Pd2NiCo (space group No. 139) by r²SCAN → mean atomic volume 13.0 Å3/atom
VNbCrO6 (space group No. 5) by r2SCAN+rVV10 → heat of formation -2.64 eV atom⁻¹
SrRh4P3 (space group P4/mmm) by r²SCAN → heat of formation -0.99 eV atom⁻¹
rock-salt strontium sulfide by HSE → calculated minimum vertical gap between the valence and conduction bands 3.96 eV; vs expt.: smallest direct gap 4.83 eV (NaCl type, single crystal, 2 K, direct gap at X point)